r2SCAN with HSE06 band edges run on orthorhombic lithium hexafluoroaluminate, Li vacancy, site 4a at 0.13 0.65 0.49 (remark: further charges may be stable) finished: unpaired-spin count for q = 0 = 1, unpaired-spin count for q = -1 = 0.00
r2SCAN run on CoNb3S6 (space group P6322, No. 182), (10-10) facet, top layer half a layer of Nb2S4, then CoNb2S4 finished: E_vac − EF = 4.44 eV
DD-RSH-CAM run on tin(II) hydrogen phosphate (space group P21/c, No. 14), O vacancy, site 4e at 0.49 0.08 0.77 (remark: further charges may be stable) finished: (2+/0) level relative to the valence band maximum = 2.19 eV, (2+/0) level's depth below the conduction band minimum = 3.49 eV
r2SCAN run on Na2ZrGe2O7 (space group P-1, No. 2), (001) facet, top layer NaO, then GeO2 finished: surface formation energy = 0.99 J m⁻²
r2SCAN run on Li5NbO5 (space group C2/m, No. 12), (001) facet, top layer half a layer of Li, then Li and O, from the bulk band edges finished: E_vac − E_VBM = 4.45 eV
r2SCAN run on CaSi(PO4)2 (space group C2/m), (112) surface, ending in O over O and P, from the bulk band edges finished: E_vac − E_VBM = 8.81 eV
r2SCAN run on Al2GeO5 (space group Cmcm, No. 63), (100) facet, top layer Al2GeO5, then Al2GeO5 finished: surface formation energy = 1.23 J m⁻²
r2SCAN with HSE06 band edges run on BaNbSbO6 (space group P-31c, No. 163) (remark: only lower bounds) finished: p-type doping limit above the VBM = 1.38 eV, EC − EF at the n-type dopability limit = -0.40 eV